DFT results

r2SCAN meta-GGA gives MgNi6Ga6 [Immm] a states at the Fermi level per eV per atom of its element (Ni 3d) of 0.57, a states at the Fermi level per eV per atom of its element (Ga 4s) of 0.058 and a states at the Fermi level per eV per atom of its element (Ga 4p) of 0.35.
r2SCAN meta-GGA gives HfPd6Pt [#123] a states at the Fermi level per eV per atom of its element (Hf 5d) of 0.43, a states at the Fermi level per eV per atom of its element (Pd 4d) of 0.66 and a states at the Fermi level per eV per atom of its element (Pt 5d) of 1.30.